First-principles data

r²SCAN+D3(BJ) gives Na_Li in tetragonal LiAlO2 (lithium aluminum oxide) (space group No. 92) (1 of 8 replaced) (remark: doubtful: it includes the strain energy of another functional's geometry) a substitution energy of 0.94 eV.